First-principles data

Within r²SCAN ΔSCF on r²SCAN+rVV10 geometries, a surface Ni atom (bonded to 4 Si, and to Br of the adsorbate; 0.2 Å above the adsorbate-free surface's top heavy atom) beside reacted SiBr4 (split into Br3Si (on Ni and Si) and Br (on Si)) on pristine (010) facet of Pnma NiSi (smallest lattice constant b) (coverage 0.89 per nm²) (remark: its lab check passed, but had no case like this; the thin slab distorts; the surface is metastable, as it has a lower form; its calibration, in a metal, may not carry over; other products may be lower) is found to have a core-level Ni 2p3/2 binding energy (from the Fermi level, calibrated to one measured line) of 852.89 eV. Within RPBE//rev-vdW-DF2, Ru(PF$_3$)$_3$* dissociation to Ru(PF$_3$)$_2$* + PF$_3$* over the Ru/Si-terminated CsCl-type RuSi(110) slab is found to have an activation barrier from the adsorbed reactant of 1.04 eV. Within ωB97M-V//ωB97X-D3(BJ), the gas-phase dissociation VO(OMe)⁻ → VO⁻ + OCH3 (remark: not checked against measurements) is found to have a dissociation energy at 0 K of 4.09 eV. Br bound to the Si vacancy in orthorhombic titanium disilicide (Fddd) was studied in DFT (r2SCAN) (remark: not checked against measurements), where its log10 of the vacancies per host atom needed to trap half of the Br (100 °C) equals -64.3, its log10 of the vacancies per host atom needed to trap half of the Br (400 °C) equals -35.7 and its log10 of the vacancies per host atom needed to trap half of the Br (800 °C) equals -22.4. Within r²SCAN+rVV10, the reaction [C4H10O3P]* + Ru(tmm)(CO)3 → [C4H10O3P]Ru(tmm)(CO)2* + CO (Ru(tmm)(CO)3 = tricarbonyl(trimethylenemethane)ruthenium) at a full inhibitor layer of butylphosphonic acid (bound by BuPO3H2 + OH* → PC4H10O3* + H2O; 0.7 per nm²) on SiOCH model surface of methylated a-SiO$_2$ (2.8 Si-CH$_3$/nm², 1.4 OH/nm²) (1.45 nm² cell) (remark: not checked against measurements; one patch of a glass that a learned potential made; the slab may have a lower form) is found to have a reaction energy (from the separated reactants to the adsorbed products) of 1.05 eV and a reaction energy (from the separated reactants to the separated products) of 1.11 eV. Within a mean-field microkinetic model on rev-vdW-DF2 (worse than guessing on published processes), thermal ALD of Ru on Ru(10-15) from Ru(CH2CHCHCH2)(PhEt), then H2O (doses: 10 Pa for 2 s then 100 Pa for 10 s, with 5 s purges, PhEt: ethylbenzene) (remark: this model missed its lab check; every site acts as a step edge in the model; the precursor already loosens a ligand as it lands; the model has no sink for the precursor's carbon, so any that stays limits growth; no sign that the precursor is stable; rests on which adsorbates are assumed to crowd each other; the precursor may go on decomposing, so the real window may end far lower; the film may be impure; by-products leave only because the model's crowding weakens their binding) is found to have a highest temperature of the ALD window (scanned from 50 to 400 °C) of 400 °C. Ti segregant at the Ta-terminated Mo(110)/WC-type TaN(0001) coincidence interface (one solute atom per 1.05 nm², matched at 15:14 surface cells, rotated by 0.4°, TaN strained by 1.4% and -0.7%) was studied in DFT (r2SCAN) (remark: this method missed its lab check; an idealized interface, with no sites tried inside the TaN; the host has moments that may be an artifact), where its Rice-Wang change in the work of separation per solute atom (negative if embrittling) (solute on the Mo fracture surface) equals -0.22 eV and its change in the work of separation per area (solute on the Mo fracture surface) equals -0.03 J/m². Within HISS, a trivalent silicon defect (neighbors: 2 Ge + 1 Si) near the interface of Si-lattice-matched strained Si$_{0.75}$Ge$_{0.25}$(001) with a HfO$_2$-on-SiO$_2$ dielectric (0.6 Å into the Si0.75Ge0.25 from interface 4, the lower (001) face of Si0.75Ge0.25 against SiO2, total charge 0, reaction: Si• + NH3 → Si-NH2 + H) (remark: one path at one site in one model; the bonds that change differ from those named; the released atom ends up bonded, not free; not checked against measurements) is found to have an energy of the initial state relative to the neutral dangling bond alone and NH3 in the gas of 0.20 eV, an energy of the transition state relative to the neutral dangling bond alone and NH3 in the gas of 1.67 eV and an energy of the final state relative to the neutral dangling bond alone and NH3 in the gas of 1.10 eV. A Si dangling bond (backed by three Si, a centre of the Pb family) near the interface of HfO$_2$ over a SiO$_2$ interfacial layer on Si(110) (0.7 Å into the Si from interface 1, the upper (110) face of Si against SiO2, total charge 0, reaction: Si• + H2 → Si-H + H) was studied in RPBE (remark: one path at one site in one model; a doubtful saddle; no saddle lies above both ends; the same calculation in HSE06 missed its lab check), where its energy of the transition state relative to the neutral dangling bond alone and H2 in the gas equals 1.59 eV. Si2Cl6 adsorbed on a full inhibitor layer of butanethiol (bound by BuSH → C4H9* + S* + ½ H2; 2.7 per nm²), less one molecule per cell, on pristine W(110) (1.48 nm² cell) was studied in transition-state theory on r²SCAN+rVV10 (remark: not checked against measurements; with estimated vibrations), where its log10 of the rate constant of molecular desorption in s⁻¹ (250 °C) equals 12.6. Within hybrid DFT (HSE06), Au on Hf's site in monoclinic HfO2 (P21/c) (charge +2, spin 1/2, about C1 symmetry, nucleus: O with 3 Hf at 2.06 to 2.11 Å, 2.59 Å from the atom with the most spin) is found to have an isotropic ¹⁷O hyperfine coupling a of -13.6 MHz, an axial ¹⁷O hyperfine coupling b (A∥ = a + 2b) of -16.4 MHz, a quadrupole coupling eQVzz/h of ¹⁷O of -0.83 MHz, a field-gradient asymmetry η of 0.87, a net spin on the atom (in its Voronoi cell) of 0.096 electrons and a net s spin on the atom (in its PAW sphere) of 0.002 electrons. Within transition-state theory with Eckart tunneling on PBE0-D3(BJ)//ωB97X-D3(BJ), SiH$_2$I$_2$ + N$_2$H$_4$ → SiHI$_2$NHNH$_2$ + H$_2$ (gas-phase protonolysis) (remark: the same calculation in ωB97M-V missed its lab check on rates) is found to have a log10 of the rate constant in cm³ molecule⁻¹ s⁻¹ (100 °C, high-pressure limit) of -29.4, a log10 of the rate constant in cm³ molecule⁻¹ s⁻¹ (200 °C, high-pressure limit) of -26.4, a log10 of the rate constant in cm³ molecule⁻¹ s⁻¹ (300 °C, high-pressure limit) of -24.4 and a log10 of the rate constant in cm³ molecule⁻¹ s⁻¹ (400 °C, high-pressure limit) of -22.8. Within B2GP-PLYP-D3(BJ)//ωB97X-D3(BJ), gaseous Zr(iPr)(OMe)3 (name: isopropyltrimethoxozirconium) (remark: not checked against measurements) is found to have a vertical ionization energy of 7.82 eV and an adiabatic ionization energy of 7.03 eV. Substitutional Hf solute on the Re site at the (0001) deformation fault (I2) in hexagonal rhenium (P6$_3$/mmc) was studied in RPBE on r²SCAN geometries (remark: not checked against measurements), where its segregation energy (on the site nearest the fault plane, negative if bound) equals -0.647 eV. the solution-phase equilibrium [TaF$_2$(OH)$_4$]⁻ ⇄ [TaOF$_2$(OH)$_3$]²⁻ + H⁺ (solvent: water) was studied in ωB97M-V/SMD//B3LYP-D4 with 12 explicit outer waters (remark: this method missed its lab check; the method's mean absolute error on like measurements is 1.6 log units), where its pKa at 25 °C equals 6.2 and its standard Gibbs energy of reaction at 25 °C equals 35.4 kJ/mol. Within HSE06 (relaxed in HSE06), hydrogen interstitial (H_i) in a-In-Ga-Zn-O with In:Ga:Zn = 1:2:1 (mean over samples) (remark: a learned potential made the glass; not checked against measurements; the RPA puts such levels lower in energy) is found to have a transition level below conduction band (+1/-1, between each charge's most stable site, counting only the hydride at -1) of -0.62 eV and a transition level below conduction band (+1/-1, between each charge's most stable site) of -0.40 eV.